{"formula": "B2 CdSc", "xc": "PBEsol", "elastic constant C44 [GPa]": 64.26, "Poisson's ratio (Hill average)": 0.297, "longitudinal speed of sound in a polycrystal [km/s]": 4.514, "transverse speed of sound in a polycrystal [km/s]": 2.426, "elastic Debye temperature [K]": 292.0}
{"formula": "AlGa2PSb2", "sg": "P3m1", "xc": "PET-MAD-S 1.6 (machine-learned potential)", "elastic constant C44 [GPa]": 29.62, "Poisson's ratio (Hill average)": 0.257, "Vickers hardness (empirical estimate) [GPa]": 4.891, "longitudinal speed of sound in a polycrystal [km/s]": 4.604, "transverse speed of sound in a polycrystal [km/s]": 2.635, "elastic Debye temperature [K]": 293.6}